Simulation summary

[optB88-vdW//rev-vdW-DF2] SiHI2 adsorbed on Co/Si-terminated CoSi(100) precovered with 3.4 CH2CHCH2 per nm², 1.17 nm² cell (remark: the same calculation in rev-vdW-DF2 missed its lab check on clean surfaces; the layer rearranges into a higher form than its reference, and a lower one may exist): formation energy (gas-phase references: HI, SiH₄, H₂) = -2.80 eV, E_ads − E_ads(clean surface), positive if weaker = 0.86 eV
[r²SCAN] amorphous phase of In-Ga-Zn-O with 10:1:1 cation stoichiometry, O atom (bonded to 4 In; 3.26 Å from the defect) at interstitial H (charge -1; as H on metal; nearest metals In at 1.8 Å, Zn at 2.7 Å, In at 2.9 Å, In at 3.3 Å and Ga at 3.3 Å) (remark: such values missed their lab check; a learned potential made the glass; the structure isn't a minimum in HSE06; usually not the lowest form at this charge): C_Q(¹⁷O) = 2.30 MHz, electric-field-gradient (EFG) asymmetry η = 0.73
[HSE06 ΔSCF on r2SCAN+rVV10 geometries] unpassivated germanium (100) in the p(2×2) tilted-dimer structure, Sn atom (bonded to 4 N) of intact adsorbed Sn(NMe2)4, coverage 0.78 per nm² (remark: its lab check passed, but had no case like this; its calibration, in a metal, may not carry over; at best metastable, as a reacted form is lower; less sure, as electrons probably drifted into a level that the hole pulls down): Sn 3d5/2 binding energy (referenced to the vacuum level of the adsorbate-free surface, calibrated to one measured line) = 491.20 eV
[r2SCAN ΔSCF on r2SCAN+rVV10 geometries] clean Mo(110) surface, Al atom (in CH3Al; bonded to C, and to 4 Mo of the surface) of reacted AlMeCl2 (split into CH3Al (on Mo) and 2 × Cl (on Mo)), coverage 0.89 per nm² (remark: not checked against measurements; other products may be lower): core-level Al 2p3/2 binding-energy shift (relative to Al bonded to C and 2 Cl in gaseous AlMeCl2, after adding the adsorbate-free surface's work function) = -4.98 eV, initial-state part of the Al 2p3/2 shift (relative to Al bonded to C and 2 Cl in gaseous AlMeCl2, after adding the adsorbate-free surface's work function) = -1.36 eV, final-state (screening) part of the Al 2p3/2 shift (relative to Al bonded to C and 2 Cl in gaseous AlMeCl2, after adding the adsorbate-free surface's work function) = -3.62 eV
[r2SCAN-D4//ωB97X-D3(BJ)] gas-phase ion-pair formation e⁻ + Co(vtms)(CO)(NO) → Co(CO)(NO)⁻ + SiMe3(vinyl)⁺ + e⁻, vtms: vinyltrimethylsilane (remark: not checked against measurements): minimum energy thermochemically required for the reaction at 0 K = 9.20 eV
[RPBE on rescaled r2SCAN geometries] rhenium (space group P6₃/mmc), interstitial oxygen diffusion (remark: the same calculation in r2SCAN missed its lab check on diffusivities; reaching this path from the most stable site may cost more): 3D migration energy barrier Em without zero-point correction = 1.43 eV, energy barrier to diffusion in 3D with zero-point vibrational energy from r2SCAN = 1.38 eV
[PBEsol on r2SCAN geometries] ruthenium monosilicide (space group Pm3̄m), antimony diffusion by exchange with a vacancy, starting from Sb on Ru's site and a vacancy of Ru, whose lowest pair has Sb moved to Si's site (remark: the same calculation in r2SCAN missed its lab check; may not be converged with the cell's size; an upper bound): diffusion activation energy at constant vacancy concentration = 2.68 eV
[HSE06] rutile TiO2 (space group P42/mnm), Rh on Ti's site, net spin 1 μB at charge 0 and 0 μB at charge -1 (remark: depends on the cell's size): configuration-coordinate difference ΔQ between the q = 0 and q = -1 equilibrium geometries = 1.81 amu^½ Å, peak atomic displacement for the 0/-1 charge-state pair = 0.08 Å